Calculated properties

* Cu3TaS4(110) with a Co2MnSi(110) overlayer: r2SCAN+rVV10 (remark: this method failed a lab check: work of separation) interfacial work of separation 1.62 J m⁻²
* CeO2(110) with an AlGaAs2(100) [zincblende (110)] overlayer: r2SCAN+rVV10 interfacial work of separation 1.94 J m⁻², shortest interfacial contact distance 1.77 Å, dipole-induced potential shift at the interface 1.76 eV
* 3C-SiC(001) covered by LaSe: r2SCAN with HSE06 band edges (remark: this method failed its lab check) n-type Schottky barrier 0.91 eV, p-type Schottky barrier 1.31 eV
* I4/m Ti5Te4(110) on C2/c SnNb2O6(100): r2SCAN+rVV10 shortest interfacial contact distance 3.04 Å, dipole-induced potential shift at the interface 0.18 eV
* Al in place of Ge or Si at the interface of NiSi0.5Ge0.5(10-1) on Si0.5Ge0.5(111), 1.88×10¹⁴ per cm²: HSE06 (remark: a nearly equal site gives another shift; an idealized interface; the same calculation in r2SCAN failed its lab check) bulk-to-interface segregation energy ΔE_seg (Si0.5Ge0.5 bulk reference) -1.38 eV, bulk-to-interface segregation energy ΔE_seg (NiSi0.5Ge0.5 bulk reference) -0.07 eV, impurity energy difference (NiSi0.5Ge0.5 bulk minus Si0.5Ge0.5 bulk) -1.32 eV, n-type SBH modulation by the interfacial dopant, relative to the undoped contact 0.03 eV
* amorphous Si0.6Hf0.4O1.71N0.19 on Si3Ge: r2SCAN (remark: a learned potential made the glass; this method failed its lab check) insulator mass density ρ 4.622 g/cm^3, optical dielectric constant of the insulator 2.876
* Fm-3m NbN(100) on P-3m1 Ge2Sb2Te5(0001): r2SCAN+rVV10 (remark: this method failed a lab check: work of separation) interfacial work of separation 0.71 J m⁻²
* β-Al0.5In0.5GaO3/β-Al0.25In0.25Ga1.5O3 heterojunction, (010) orientation, at the in-plane lattice constant of β-Ga2O3: a dielectric-dependent hybrid+SOC (remark: this method failed a lab check: barrier for holes) VBO (β-Al0.5In0.5GaO3 relative to β-Al0.25In0.25Ga1.5O3) 0.205 eV
* In0.5Ga0.5As on InP(001) with Cu incorporated interstitially at the interface, 1.43×10¹⁴ atoms/cm²: r2SCAN relative energy of an interstitial in the bulk of InP (main interface site as zero) 0.03 eV, energy difference, interfacial interstitial minus principal interface site 0.00 eV, relative energy of an interstitial in the bulk of In0.5Ga0.5As (main interface site as zero) -0.01 eV
* a-SiO2/largely crystalline HfO2 stack with a dipole layer of 75% Lu/25% V oxide: r2SCAN (remark: a learned potential made the glass) shift in threshold voltage -0.107 V, change in thickness on adding the layer 2.753 Å, (E − E_crystalline oxide) per cation 0.030 eV
* Ca3Ta gate electrode on SiO2: r2SCAN (remark: a learned potential made the glass) Φ_m,eff 2.964 eV, work function Φ of the detached electrode 2.671 eV
* Ni3Sn4 on β-Ga2O3(100): r2SCAN with HSE06 band edges (remark: this method failed its lab check) n-type Schottky barrier 0.53 eV, p-type Schottky barrier 3.66 eV
* La2Zr2O7(110) with an Au2O3(010) overlayer: r2SCAN+rVV10 interfacial work of separation 1.69 J m⁻², shortest interfacial contact distance 1.96 Å, dipole-induced potential shift at the interface 1.21 eV
* Si(001) covered by C49-TiSi2, with interfacial Se: r2SCAN with HSE06 band edges (remark: this method failed its lab check) n-type Schottky barrier 0.59 eV, p-type Schottky barrier 0.53 eV
* Ti0.6Si0.4O2 in contact with GaN: r2SCAN with hybrid band edges (remark: a learned potential made the glass; this method failed a lab check: barrier for electrons) conduction band discontinuity (Ti0.6Si0.4O2 relative to GaN) 1.496 eV
* Sc_Al or Sc_In at the In0.5Al0.5As/InP(001) interface, 1.43×10¹⁴ atoms/cm²: HSE06 energy change on moving the impurity from the main interface site to the In site in the bulk of InP 0.01 eV, relative energy (substituting for In in atomic layer 3 of InP, vs. main interface site) 0.00 eV, energy change on moving the impurity from the main interface site to the Al site in the bulk of In0.5Al0.5As 0.21 eV
* hexagonal CdSe(10-10)/BaWO4(101) heterointerface: r2SCAN+rVV10 with HSE06 band edges VBO (CdSe relative to BaWO4) 2.19 eV, CBO (CdSe relative to BaWO4) -2.57 eV
* AlInAs2(112) [zincblende (110)]/InGaAs2(112) [zincblende (110)] heterointerface, lattice match 2: r2SCAN+rVV10 with HSE06 band edges (remark: not checked against measurements) VBO (AlInAs2 relative to InGaAs2) -0.29 eV, CBO (AlInAs2 relative to InGaAs2) 0.55 eV
* F-43m GaP(110) on Ia-3 Y2O3(110): r2SCAN+rVV10 with HSE06 band edges VBO (GaP relative to Y2O3) 3.05 eV, CBO (GaP relative to Y2O3) -0.42 eV
* largely disordered Al3Ru gate electrode on Al2O3, with 2 O/nm² at the interface: r2SCAN (remark: a learned potential made the glass) work function Φ of the detached electrode 4.340 eV, unrelaxed work of separation 3.263 J m⁻²
* InNbO4(010) with a Ni3C(11-23) overlayer: r2SCAN+rVV10 shortest interfacial contact distance 1.93 Å, dipole-induced potential shift at the interface 0.73 eV
* AlSb(110)/CuGaTe2(110) heterointerface: r2SCAN+rVV10 with dielectric-dependent hybrid r2SCAN band edges VBO (AlSb relative to CuGaTe2) -0.07 eV
* Si3N4 in contact with GaN(0001): r2SCAN with dielectric-dependent hybrid r2SCAN band edges (remark: a learned potential made the glass; this method failed its lab check) valence band discontinuity (hole barrier) 0.26 eV, CBM of Si3N4 above the VBM of GaN 5.06 eV [measured: the interface of GaN with Si3N4: valence band offset = 0.4 eV (Si3N4's edge is the higher, (0001) face, type II alignment, on GaN (0001), photoemission)]
* GaOs gate electrode on Al2O3: r2SCAN (remark: a learned potential made the glass) work function Φ of the detached electrode 4.323 eV, unrelaxed work of separation 0.799 J m⁻²
* IrAs3(100) with a Ru(10-10) overlayer: r2SCAN+rVV10 (remark: this method failed a lab check: work of separation) interfacial work of separation 3.58 J m⁻²
* crystalline HfTaC2 gate electrode on ZrO2, with 7 O/nm² at the interface: r2SCAN (remark: a learned potential made the glass; this method failed its lab check) Φ_m,eff 3.698 eV
* RuAl(111) with an Os(0001) overlayer: r2SCAN+rVV10 interfacial work of separation 4.87 J m⁻², shortest interfacial contact distance 2.46 Å, work function of Os minus that of RuAl 0.73 eV
* AlInP2(100) [zincblende (110)]/Si3Ge(112) [diamond structure (110)] heterointerface, lattice match 2: HSE06 (remark: not checked against measurements) VBO (AlInP2 relative to Si3Ge) -0.81 eV, CBO (AlInP2 relative to Si3Ge) 0.54 eV
* 6H-SiC(0001) covered by ScCo: r2SCAN interfacial energy per unit area (γ_int) 1.56 J m⁻²
* a-SiO2/predominantly crystalline HfO2 with an oxide dipole layer of Ag: r2SCAN (remark: a learned potential made the glass) shift in threshold voltage -0.943 V, change in thickness on adding the layer 1.907 Å, (E − E_crystalline oxide) per cation -0.014 eV
* GaSb(111)A/Mg4Nb2O9(0001) heterointerface: r2SCAN+rVV10 with HSE06 band edges VBO (GaSb relative to Mg4Nb2O9) 4.13 eV, CBO (GaSb relative to Mg4Nb2O9) -0.50 eV
* La0.5Bi0.5Sc0.25Lu0.75O3/SrZr0.75Sn0.25O3 on SrZr0.75Sn0.25O3(001): a dielectric-dependent hybrid+SOC VBO (La0.5Bi0.5Sc0.25Lu0.75O3 relative to SrZr0.75Sn0.25O3) 1.195 eV, calculated energy gap of La0.5Bi0.5Sc0.25Lu0.75O3 3.934 eV, calculated energy gap of SrZr0.75Sn0.25O3 6.239 eV